## InGa2PBi2 (I-4m2, #119), ε = +2% along [100], all other strain components zero
DFT (PBEsol) results
mean distance to the nearest neighbour: 2.633 Å
shortest distance from Ga to its first shell of neighbours: 2.492 Å
longest distance from Ga to its first shell of neighbours: 2.726 Å

## MnFeCo3Ni3 (P4mm, #99), ε = +4.5% along [001], all other strain components zero
DFT (PBEsol) results
mean distance to the nearest neighbour: 2.462 Å
shortest distance from Mn to its first shell of neighbours: 2.462 Å
longest distance from Mn to its first shell of neighbours: 2.539 Å

## SiO2 (P41212), at 4 GPa
DFT (PBEsol) results
remark: doubtful
mean distance to the nearest neighbour: 1.615 Å

## YScInN3 (Imm2, #44), at the lattice parameters of YScGaN3
r2SCAN meta-GGA results
mean distance to the nearest neighbour: 2.222 Å
mean distance from the In site to its 6 nearest neighbours: 2.300 Å

## PbZrBr6, two-dimensional crystal, under an in-plane biaxial strain of -3%
r2SCAN meta-GGA results
mean distance to the nearest neighbour: 2.684 Å
height between the outermost atoms: 3.136 Å
shortest distance from Pb to its first shell of neighbours: 2.992 Å
longest distance from Pb to its first shell of neighbours: 2.992 Å

## MoSeTe (P-3m1), +2.4% biaxial strain in the (0001) plane, other dimensions held
rev-vdW-DF2 results
mean distance to the nearest neighbour: 2.629 Å
shortest distance from Se to its first shell of neighbours: 2.577 Å
longest distance from Se to its first shell of neighbours: 2.577 Å

## Sc5Al2N7 (C2/m, #12), under biaxial strain of -1.5% in the (001) plane, other dimensions fixed
DFT (PBEsol) results
mean distance to the nearest neighbour: 2.117 Å
shortest distance from N to its first shell of neighbours: 2.076 Å
longest distance from N to its first shell of neighbours: 2.237 Å

## C, two-dimensional crystal, under an in-plane biaxial strain of +1.6%
r2SCAN meta-GGA results
mean distance to the nearest neighbour: 1.442 Å
height between the outermost atoms: 0.000 Å
shortest distance from C to its first shell of neighbours: 1.442 Å
longest distance from C to its first shell of neighbours: 1.442 Å

## Ti2VSnSe8 (P-3m1, #164), under biaxial strain of -3.6% in the (0001) plane, other dimensions fixed
PBE+D3(BJ) results
mean distance to the nearest neighbour: 2.546 Å
shortest distance from Se to its first shell of neighbours: 2.493 Å
longest distance from Se to its first shell of neighbours: 2.636 Å

## BaCa2Ti3O9 (Cmmm), +1.5% biaxial strain in the (100) plane, other dimensions held
DFT (PBEsol) results
mean distance to the nearest neighbour: 2.105 Å
shortest distance from Ti to its first shell of neighbours: 1.938 Å
longest distance from Ti to its first shell of neighbours: 1.977 Å

## GaAl2N3 (Cmc21), +4.5% shear strain between [010] and [100]
DFT (PBEsol) results
mean distance to the nearest neighbour: 1.894 Å
shortest distance from Ga to its first shell of neighbours: 1.945 Å
longest distance from Ga to its first shell of neighbours: 1.960 Å

## In4Ga2As3Sb3 (Amm2), +2.25% shear strain between [100] and [010]
DFT (PBEsol) results
mean distance to the nearest neighbour: 2.740 Å
shortest distance from Ga to its first shell of neighbours: 2.602 Å
longest distance from Ga to its first shell of neighbours: 2.925 Å

## Sc2HfO5 (Cmc21, #36), ε = -3.6% along [100], all other strain components zero
DFT (PBEsol) results
mean distance to the nearest neighbour: 2.000 Å
shortest distance from O to its first shell of neighbours: 1.968 Å
longest distance from O to its first shell of neighbours: 2.263 Å

## Sb5Sn (R32, #155), at the lattice parameters of Au5Sn
DFT (PBEsol) results
mean distance to the nearest neighbour: 2.931 Å
mean distance from the Sb site to its 12 nearest neighbours: 2.934 Å

## NiOCl, two-dimensional crystal
DFT-LDA results
mean distance to the nearest neighbour: 1.993 Å
height between the outermost atoms: 4.831 Å
lattice constant a: 3.032 Å
lattice constant b: 3.691 Å
mean distance from the Ni site to its 4 nearest neighbours: 1.930 Å

## CdSn3O4 (P4mm, #99), at the lattice parameters of ZnSn3O4
rev-vdW-DF2 results
mean distance to the nearest neighbour: 2.218 Å
mean distance from the Cd site to its 4 nearest neighbours: 2.204 Å

## BaCaHf2O6 (Fm-3m, #225), at the lattice parameters of BaCaTi2O6
DFT (PBE) results
mean distance to the nearest neighbour: 2.140 Å
mean distance from the Hf site to its 6 nearest neighbours: 1.977 Å

## body-centered tetragonal ZnO, under biaxial strain of +3% in the (001) plane, other dimensions fixed
DFT (PBEsol) results
mean distance to the nearest neighbour: 1.980 Å
shortest distance from Zn to its first shell of neighbours: 1.980 Å
longest distance from Zn to its first shell of neighbours: 2.046 Å

## LaLuSc2O6 (R32), on the lattice of LaLuIn2O6
DFT (PBEsol) results
mean distance to the nearest neighbour: 2.152 Å
mean distance from the Sc site to its 6 nearest neighbours: 2.130 Å

## Ru2TaSn (Fm-3m, #225), at the lattice parameters of Ru2FeSn
DFT (PBEsol) results
mean distance to the nearest neighbour: 2.662 Å
mean distance from the Ta site to its 8 nearest neighbours: 2.662 Å

## Hf2Zr3N5 (R-3m, #166), ε = +1% along [010], all other strain components zero
DFT (PBE) results
mean distance to the nearest neighbour: 2.274 Å
shortest distance from Zr to its first shell of neighbours: 2.290 Å
longest distance from Zr to its first shell of neighbours: 2.331 Å

## TiNiCuCd (P4mm, #99), at the lattice parameters of TiNiCuZn
DFT (PBE) results
mean distance to the nearest neighbour: 2.530 Å
mean distance from the Cd site to its 14 nearest neighbours: 2.825 Å

## PbSi3C3Sn (P3m1), +1.6% biaxial strain in the (0001) plane, other dimensions held
r²SCAN+rVV10 results
mean distance to the nearest neighbour: 2.063 Å
shortest distance from C to its first shell of neighbours: 1.904 Å
longest distance from C to its first shell of neighbours: 1.924 Å

## Ni2WSn (Fm-3m, #225), at the lattice parameters of Ni2MnSn
DFT (PBEsol) results
mean distance to the nearest neighbour: 2.582 Å
mean distance from the W site to its 8 nearest neighbours: 2.582 Å